Experimentally, Al2Hf3 (P42/mnm) has a density of 9.941 g/cm³ (X-ray). When tetragonal Al₂Hf₃ (P4₂/mnm) is calculated with r2SCAN+rVV10, the density is 10.08 g/cm^3, the energy above the lowest-energy combination of other phases is 40 meV per atom, the cohesive energy of the solid is 5.89 eV per atom and the D(EF) is 0.91 per eV per atom.
When cubic Al₁₆Pd₇Zr₆ (Fm-3m) is calculated with r2SCAN+rVV10, the net magnetic moment μ is 0.00 Bohr magnetons per atom.
When hexagonal Cu₂BaGe (P6₃/mmc) is calculated with DFT (r2SCAN), the density is 6.34 g/cm^3, the energy above the lowest-energy combination of other phases is 79 meV per atom, the cohesive energy of the solid is 3.71 eV per atom and the D(EF) is 0.38 per eV per atom.
We ran DFT (r2SCAN) on the cubic Al₅Ni₃Hf₂(110) surface (Fm-3m) (no spin) and found that its E_surf is 1.61 J m-2.